Calculated properties

Compound; Space group; System; Theory; Remark; Formation energy E_f [eV]
Sr2FeNbO6 (strontium iron niobate); P21/c; neutral Sr-site vacancy, 40-atom supercell, elemental reference states; DFT (r2SCAN); "not the ground state; doubtful: it includes the strain energy of another functional's geometry"; 8.21